Computed values

compound, symmetry, functional, SrS–BaS mixing energy (Fm-3m endmembers as reference) [meV/atom]
BaSr3S4, Pm-3m, r²SCAN, 31.01